| compound | symmetry | case | theory | result |
|---|---|---|---|---|
| Pt3Ag | P-6m2 | Mg substituting for Ag, 1 in 9 | hybrid DFT (HSE06) | ΔE_sub -1.89 eV |
| YRh₂Zn₄ | P4₂/mnm | - | DFT-LDA | density of electronic states g(E) within roughly 0.4 eV on either side of the Fermi level 0.437 states/eV per atom |